Calculated properties

With CCSD(T)//PBE0-D3(BJ), we obtain for the gas-phase reaction BH3(OMe2) → BH3 + Me2O a ΔH_diss(298 K) of the bond of 80.6 kJ mol⁻¹. Calculations on the gas-phase reaction Cr(CO)5(PMe3) → Cr(CO)4(PMe3) + CO with ωB97M-V//PBE0-D3(BJ) (remark: this method missed its lab check) yield a ΔH_diss(298 K) of the bond of 168.5 kJ mol⁻¹, a Gibbs free energy change of the reaction at 298 K and 1 bar of 122 kJ mol⁻¹, a Gibbs free energy change of the reaction at 500 K and 1 bar of 91 kJ mol⁻¹ and a Gibbs free energy change of the reaction at 700 K and 1 bar of 59 kJ mol⁻¹. With r2SCAN-D4//PBE0-D3(BJ), we obtain for the gas-phase reaction IrCp(CO)(NH3) → IrCp(NH3) + CO (remark: not checked against measurements) a ΔH_diss(298 K) of the bond of 300.4 kJ mol⁻¹. With CCSD(T)//PBE0-D3(BJ), we obtain for the gas-phase reaction ZrCpBr3 → ZrCpBr2 + Br (remark: not checked against measurements) a ΔH_diss(298 K) of the bond of 391.8 kJ mol⁻¹. With PBE0-D3(BJ), we obtain for the gas-phase reaction Sn(CF3)4 → Sn(CF3)3 + CF3 a ΔH_diss(298 K) of the bond of 238.9 kJ mol⁻¹ and a ΔrS(298 K, 1 bar) of 194 J/(mol K). Calculations on the gas-phase reaction MgCl(hmds) → MgCl + hmds (hmds: bis(trimethylsilyl)amido) with r2SCAN-D4//PBE0-D3(BJ) (remark: not checked against measurements) yield a ΔH_diss(298 K) of the bond of 372.5 kJ mol⁻¹. With ωB97M(2)//PBE0-D3(BJ), we obtain for the gas-phase reaction GaEt3(C2H4) → GaEt3 + C2H4 (remark: this method missed its lab check; a ligand is only loosely held) a ΔH_diss(298 K) of the bond of 25.7 kJ mol⁻¹. With ωB97M(2)//PBE0-D3(BJ), we obtain for the gas-phase reaction SbCl2(NHtBu) → SbCl2 + NHtBu (remark: not checked against measurements) a ΔH_diss(298 K) of the bond of 273.7 kJ mol⁻¹. With ωB97M-V//PBE0-D3(BJ), we obtain for the gas-phase reaction TaO(OiPr)3 → TaO(OiPr)2 + OiPr (remark: not checked against measurements) a ΔH_diss(298 K) of the bond of 488.7 kJ mol⁻¹, a Gibbs free energy change of the reaction at 298 K and 1 bar of 424 kJ mol⁻¹, a Gibbs free energy change of the reaction at 500 K and 1 bar of 379 kJ mol⁻¹ and a Gibbs free energy change of the reaction at 700 K and 1 bar of 333 kJ mol⁻¹. Calculations on the gas-phase reaction Al(NMe2)(OH)2 → Al(NMe2)(OH) + OH with PBE0-D3(BJ) (remark: not checked against measurements) yield a ΔH_diss(298 K) of the bond of 512.0 kJ mol⁻¹ and a ΔrS(298 K, 1 bar) of 156 J/(mol K). Calculations on the gas-phase reaction SnF4(NHMe2) → SnF4 + HNMe2 with ωB97M-V//PBE0-D3(BJ) (remark: not checked against measurements) yield a ΔH_diss(298 K) of the bond of 138.9 kJ mol⁻¹, a Gibbs free energy change of the reaction at 298 K and 1 bar of 91 kJ mol⁻¹, a Gibbs free energy change of the reaction at 500 K and 1 bar of 57 kJ mol⁻¹ and a Gibbs free energy change of the reaction at 700 K and 1 bar of 24 kJ mol⁻¹. With ωB97M-V//PBE0-D3(BJ), we obtain for the gas-phase reaction Ru(EtCp)Et(CO)2 → RuEt(CO)2 + EtCp (remark: not checked against measurements; unsure, as CCSD(T) disagrees) a ΔH_diss(298 K) of the bond of 364.8 kJ mol⁻¹, a Gibbs free energy change of the reaction at 298 K and 1 bar of 300 kJ mol⁻¹, a Gibbs free energy change of the reaction at 500 K and 1 bar of 255 kJ mol⁻¹ and a Gibbs free energy change of the reaction at 700 K and 1 bar of 210 kJ mol⁻¹. With r2SCAN-D4//PBE0-D3(BJ), we obtain for the gas-phase reaction ZnMe(SMe) → ZnMe + SMe (remark: not checked against measurements) a ΔH_diss(298 K) of the bond of 318.9 kJ mol⁻¹. Calculations on the gas-phase reaction Zr(NMe2)4(SMe2) → Zr(NMe2)4 + Me2S with CCSD(T)//PBE0-D3(BJ) (remark: not checked against measurements) yield a ΔH_diss(298 K) of the bond of 42.8 kJ mol⁻¹. With CCSD(T)//PBE0-D3(BJ), we obtain for the gas-phase reaction Si3H8 → SiH2(SiH3) + SiH3 a ΔH_diss(298 K) of the bond of 311.1 kJ mol⁻¹. Calculations on the gas-phase reaction SnH(NMe2)3 → SnH(NMe2)2 + NMe2 with r2SCAN-D4//PBE0-D3(BJ) (remark: not checked against measurements) yield a ΔH_diss(298 K) of the bond of 200.3 kJ mol⁻¹.